Computed values

HSE06 predicts that the complex formed by a substitutional germanium dopant and a substitutional beryllium dopant in cubic diamond (carbon) (most stable configuration of each charge state) has a relaxation volume (charge -1, Fermi level at the valence band top) of 13.1 Å³, a relaxation volume (charge -1, Fermi level at the conduction band bottom) of 12.2 Å³, a slope of the formation energy with tensile biaxial strain in the (001) plane (charge -1, Fermi level at the valence band top) of -674 meV/%, a slope of the formation energy with tensile strain under uniaxial stress along [110] (charge -1, Fermi level at the valence band top, minimum over orientations) of -404 meV/% and a slope of the formation energy with tensile strain under uniaxial stress along [110] (charge -1, Fermi level at the valence band top, maximum over orientations) of -264 meV/%.
HSE06 on r2SCAN geometries predicts that a Ga atom (bonded to 4 O; 2.53 Å from the defect) at interstitial H (charge +1; as a hydroxyl; nearest metals Ga at 2.5 Å, Ga at 2.6 Å, Ga at 3.1 Å, Ga at 3.4 Å and Ga at 3.5 Å) in amorphous ternary oxide containing gallium and zinc in a mole ratio of 5 to 1 (remark: such values missed their lab check; a learned potential made the glass) has a quadrupole coupling C_Q of ⁷¹Ga of -19.7 MHz.
r2SCAN molecular dynamics gives one impact of a neutral 50 eV Ar atom on Br/Si(100)-(2×1) (two Br per dimer, one on each atom) (incident at 30° from the normal, on a line that passes 1.79 Å from Br 2.1 Å above the top and 1.40 Å from Si at the top, slab at 0 K, depths below the host's highest atom, negative above it) (remark: one trajectory, not a mean) a gain in potential energy (at 460.1 fs) of 17.30 eV.
r2SCAN predicts that CoAl (cobalt monoaluminide) in #221 (tensile axis ∥ [100], all other σ_ij = 0) (remark: run without spin, though a magnetic state lies lower at the highest stress) has a transverse strain (perpendicular to the load and to [010], at 1% tensile strain) of -0.3 %, a transverse strain (perpendicular to the load and to [010], at 2.5% tensile strain) of -0.7 %, a transverse strain (perpendicular to the load and to [010], at 5% tensile strain) of -1.4 %, a transverse strain (perpendicular to the load and to [010], at 7.5% tensile strain) of -2.2 %, a transverse strain (perpendicular to the load and to [010], at 10% tensile strain) of -2.9 % and a transverse strain (perpendicular to the load and to [010], at 12.5% tensile strain) of -3.5 %.
rev-vdW-DF2 on r2SCAN+rVV10 geometries gives one He atom in glassy Y₂Si₂O₇ (at one cell's bottleneck, in a ring of 2 Y, 2 Si and 4 O atoms, centred 1.67 Å from the nearest atom of the undisturbed glass, closest contact He to O 2.11 Å) (remark: not checked against measurements; a learned potential made the glass) a barrier to permeation (highest point of the easiest path through the glass, relative to the free gas) of 1.38 eV and a barrier to diffusion (highest point of the easiest path through the glass, relative to the lowest site) of 1.34 eV.
PBEsol on HSE06 geometries predicts that the complex formed by substitutional yttrium on the aluminum site and substitutional carbon on the aluminum site in alpha-aluminum(III) oxide in #167 (charge 0, spin 1/2, about C1 symmetry, nucleus: O with 1 C at 1.39 Å and 3 Al at 1.99 to 2.20 Å, 1.39 Å from the atom with the most spin) has an isotropic ¹⁷O hyperfine coupling a of -12.7 MHz, an axial ¹⁷O hyperfine coupling b (A∥ = a + 2b) of -13.4 MHz, a quadrupole coupling eQVzz/h of ¹⁷O of -8.51 MHz and a net spin on the atom (in its Voronoi cell) of 0.074 electrons.
r2SCAN on HSE06 geometries gives the complex formed by substitutional magnesium on the aluminum site and substitutional lithium on the aluminum site in AlN (aluminium nitride) (charge -1, spin 1, about Cs symmetry, nucleus: Mg with 4 N at 2.01 to 2.05 Å, part of the defect, 2.02 Å from the atom with the most spin) a quadrupole coupling eQVzz/h of ²⁵Mg of 5.81 MHz and a net spin on the atom (in its Voronoi cell) of 0.002 electrons.
HSE06 gives Si on Y's site next to Zr on Y's site in cubic Y2O3 in Ia-3 (charge +1, spin 1/2, on the Y site with 6 O at a mean 2.28 Å and the Y site with 6 O at a mean 2.28 Å, about C1 symmetry, nucleus: O with 1 Zr at 2.14 Å and 3 Y at 2.29 to 2.36 Å, 2.14 Å from the atom with the most spin) (remark: this charge is never the stable one) a principal ¹⁷O hyperfine value (smallest in size) of -6.89 MHz, a principal ¹⁷O hyperfine value (middle in size) of -7.02 MHz, a principal ¹⁷O hyperfine value (largest in size) of -14.8 MHz and a core-polarization part of the isotropic ¹⁷O hyperfine coupling of 1.40 MHz.
PBE0-D3(BJ)/SMD//B3LYP-D4 gives the aqueous cleavage of the Si-O bond of Si(C6H5)(OH)2-OSiH3 (a cluster model of a low-k film or a silane's monolayer) by HF2⁻ (3 further explicit waters, etchant at 1 mol/L, associative path) (remark: this method missed its lab check) a Gibbs energy of the reactant complex relative to the separated reactants (25 °C) of 6.3 kJ/mol, a Gibbs energy of the first transition state relative to the separated reactants (Si-F forms, 25 °C) of 50.7 kJ/mol, a Gibbs energy of the first intermediate relative to the separated reactants (adduct, 25 °C) of 37.4 kJ/mol, a Gibbs energy of the second intermediate relative to the separated reactants (adduct, 25 °C) of 42.9 kJ/mol, a Gibbs energy of the third transition state relative to the separated reactants (Si-O breaks, 25 °C) of 48.8 kJ/mol and a Gibbs energy of the product complex relative to the separated reactants (25 °C) of 2.5 kJ/mol.
r2SCAN predicts that Pca2₁ HfO₂ with Ca on 3.12% and Nb on 6.25% of the cation sites (zero stress, one Hf₂₉Nb₂CaO₆₄ SQS supercell, coherent switching path through the t-phase) (remark: the same calculation in r2SCAN+rVV10 missed its lab check; real films switch at far lower fields) has an intrinsic coercive field from the path's steepest slope (forward) of 15.4 MV/cm and an intrinsic coercive field from the path's steepest slope (backward) of 15.2 MV/cm.
rev-vdW-DF2 gives the band of the Si-O stretch of O bonded to Ru and Si (the lower in wavenumber of 2 such; one mode per cell) at the reacting site after the step O-H* + O-Ru(EtCp)* → (O)2Ru* + EtCpH (earlier: Ru(EtCp)(dmpd) binds at O-H and loses dmpd as Hdmpd; dmpd = 2,4-dimethylpentadienyl) on amorphous SiO₂ slab bearing 4.1 OH per square nanometer of surface (cell covering 1.5 square nanometres) (remark: one small patch, and a learned potential made the glass; the product may have lower forms) a mean length of the stretching bonds of 1.624 Å.
HSE06 on r2SCAN geometries gives Zn-site Al at an a-type TED in ZnO (zinc monoxide) in #186 (Burgers vector 1/3⟨11-20⟩, line along [0001], glide plane (1-100), core structure: 8 ring, one defect per 10.4 Å of line) (remark: the same calculation in r2SCAN missed its lab check in Si) a binding energy to the dislocation (positive if they attract, Fermi level 0.21 eV above the valence band) of 0.44 eV and a binding energy to the dislocation (positive if they attract, Fermi level 2.45 eV above the valence band) of 0.44 eV.
HSE06 gives an interstitial manganese atom in monoclinic diarsenic triselenide in #14 (Δμ_i = 0 for all elements, relative to the elemental phases) (remark: a lower state may be missing; a hybrid suits this metal reservoir poorly; not checked against measurements) a formation energy with Fermi level at valence band top (charge -3) of 5.46 eV.
r2SCAN+rVV10 gives arsenic-substituted Al₀.₆₇Sc₀.₃₃N in the wurtzite structure at an anion-site concentration of 2.08% (zero stress, one Al₃₂Sc₁₆N₄₇As SQS supercell, best unconstrained minimum-energy path found for switching 48 f.u.) a volume per cation site (at the transition state) of 23.55 Å³, a c/a ratio (at the transition state) of 1.507 and a calculated band gap (at the transition state) of 2.72 eV.
HSE06 ΔSCF on r2SCAN geometries gives an O atom (of a hydroxyl; neighbours In at 2.09 Å (which has 7 O), In at 2.19 Å (6 O), In at 2.36 Å (6 O); H at 1.006 Å; 1.01 Å from the defect) at interstitial H (charge +1; as a hydroxyl; nearest metals In at 2.3 Å, In at 2.5 Å, In at 2.8 Å, In at 2.8 Å and In at 2.8 Å) in amorphous ternary oxide containing indium and gallium in a mole ratio of 2 to 1 (remark: a learned potential made the glass; without the cell's charged background, about 0.2 eV higher per unit of positive charge) a core-level O 1s binding-energy shift (relative to its element's mean in the defect-free film) of 0.82 eV.
HSE06//r2SCAN+rVV10 predicts that the removal of one surface atom as H2O(g) on initially clean rutile GeO₂(110) with 1.9 adsorbed HBr molecules per nm² (simulation cell with a 1.07 nm² cross-section parallel to the surface) (remark: not checked against measurements; an upper bound; sensitive to the slab's thickness) has a removal energy (at the easiest site found, with any ligands taken from the surface) of 3.85 eV.
HSE06 predicts that the complex formed by a vacancy on the oxygen sublattice and substitutional calcium on the gallium site in monoclinic gallium sesquioxide (Ga site: 4-fold O coordination, mean distance 1.84 Å, O site: 3-fold Ga coordination, mean distance 1.91 Å, net moment 2 μB (q = +3) and 1 μB (q = +2)) has a mass-weighted displacement ΔQ between the charge states (+3/+2) of 2.74 amu^½ Å and a largest displacement of an atom between the charge states (+3/+2) of 0.21 Å.
r2SCAN+rVV10 gives Sn-alloyed BaZrO₃ perovskite with 4 Sn on the Zr sublattice per 8 formula units (single SQS, zero stress, space group P42/mmc) (remark: not checked against measurements) an effective coordination number of Zr of 6, a largest displacement of Zr from its ideal site of 0.00 Å, a mean bond length of Sn of 2.069 Å, a shortest bond of Sn of 2.058 Å, an effective coordination number of Sn of 6 and a largest displacement of Sn from its ideal site of 0.00 Å.
r2SCAN predicts that CaO (burnt lime) in #225 (tensile axis ∥ [111], all other σ_ij = 0) has a Young's modulus (at small strain) of 194 GPa.
LAK on r2SCAN geometries predicts that an In atom (bonded to 4 O and 1 H; to 5 O without the defect; 1.93 Å from the defect) at an O vacancy holding two H (charge +2; as one H on metal and a hydroxyl; the missing O was bonded to 2 In and 1 Ga; nearest metals Ga at 1.8 Å, In at 2.0 Å, In at 2.3 Å, In at 3.2 Å and In at 3.5 Å) in amorphous indium gallium zinc oxide with an atomic ratio of In:Ga:Zn = 10:1:1 (remark: such values missed their lab check, which had only other elements; a learned potential made the glass) has a quadrupole coupling C_Q of ¹¹⁵In of 203 MHz.
r2SCAN gives the complex formed by a vacancy on the gallium sublattice and substitutional nitrogen on the arsenic site in GaAs (gallium monoarsenide) (charge -1, C3v symmetry, local vibrational mode: the highest of 2, 2-fold degenerate) (remark: the ground state's spin is unsure; the cell may be too small) a harmonic wavenumber of 611 cm-1, a harmonic wavenumber (64-site cell, one k-point) of 609 cm-1 and a harmonic wavenumber (¹⁵N in place of ¹⁴N at the defect's N) of 592 cm-1.
RPBE//rev-vdW-DF2 predicts that Co(CH₂CHCH₂)(CO)₃* dissociation into Co(CO)₃* and CH₂CHCH₂* on the Co/Si-terminated CoSi₂(110) surface (remark: the path may rise further; only an estimate, as no saddle converged; further bonds break past the saddle) has an energy of the transition state relative to the gas-phase reactant of 0.31 eV.
PBEsol on r2SCAN+rVV10 geometries gives Pb-alloyed BaTiO₃ perovskite with 2 Pb on the Ba sublattice per 8 formula units (a single stress-free quasirandom cell with Cm symmetry, pseudocubic lattice constants a ≤ b ≤ c) (remark: not checked against measurements) a mean Born effective charge of Ti along a of 6.54 e, a mean Born effective charge of Ti along b of 6.54 e, a mean Born effective charge of Ti along c of 5.61 e, a mean Born effective charge of O along a of -3.18 e, a mean Born effective charge of O along b of -3.18 e and a mean Born effective charge of O along c of -2.89 e.
harmonic transition-state theory on RPBE//rev-vdW-DF2 predicts that the reaction Al(CH3CH(CH2)CH3)3Cl* + ZrCpCl2* → Al(CH3CH(CH2)CH3)2Cl* + Zr(CH3CH(CH2)CH3)CpCl2* on Al-terminated D023-ZrAl3(110) has a log10 of the forward rate constant in s⁻¹ (200 °C, per site at unit coverages) of -10.3, a log10 of the forward rate constant in s⁻¹ (300 °C, per site at unit coverages) of -6.5, a log10 of the forward rate constant in s⁻¹ (400 °C, per site at unit coverages) of -3.8 and a log10 of the backward rate constant in s⁻¹ (300 °C, per site at unit coverages) of 2.0.